First-principles data

Calculations on a neutral interstitial O atom (Oᵢ) in Sc₂ZrGa₉ in No. 123 (24-atom cell, from the pure elements) with HSE06 (remark: doubtful: it includes the strain energy of another functional's geometry) yield a formation enthalpy of -1.60 eV.